Simulation summary

compound; symmetry; case; method; remark; smallest-magnitude principal value of the ¹⁷O hyperfine tensor [MHz]; ¹⁷O principal hyperfine coupling constant (middle by magnitude) [MHz]; oxygen-17 hyperfine interaction tensor eigenvalue farthest from zero [MHz]; core spin-polarisation contribution to A_iso(¹⁷O) [MHz]
monoclinic HfO2; P21/c; In on Hf's site next to Ta on Hf's site, charge +1, spin 1/2, about C1 symmetry, nucleus: O with 3 Hf at 2.03 to 2.16 Å, 2.74 Å from the atom with the most spin; hybrid DFT (HSE06); -; 0.66; 1.09; -30.6; 8.83
alpha-aluminium oxide; -; substitutional magnesium on the aluminum site adjacent to substitutional magnesium on the aluminum site, charge +1, spin 3/2, about C1 symmetry, nucleus: O with 4 Al at 1.87 to 2.14 Å, 2.46 Å from the atom with the most spin; hybrid DFT (HSE06); the ground state is unsure; -0.35; 3.81; -29.8; 10.4
monoclinic gallia; -; substitutional lithium on the gallium site adjacent to substitutional iron on the gallium site, charge 0, spin 5/2, on the Ga site with 4 O at a mean 1.84 Å and the Ga site with 6 O at a mean 2.00 Å, about C1 symmetry, nucleus: O with 2 Ga at 1.85 to 1.97 Å and 1 Fe at 1.93 Å, 1.93 Å from the atom with the most spin; hybrid DFT (HSE06); -; -8.77; -9.88; -12.6; 1.85